1. rutile titania (space group P4_2/mnm), Ir-for-Ti substitution, charge +2, spin 3/2, about D2h symmetry, nucleus: Ti with 6 O at 1.93 to 2.06 Å, 3.63 Å from the atom with the most spin, mean of 4 alike: r2SCAN on HSE06 geometries (remark: not checked against measurements) nuclear quadrupole coupling constant CQ of ⁴⁷Ti -21.5 MHz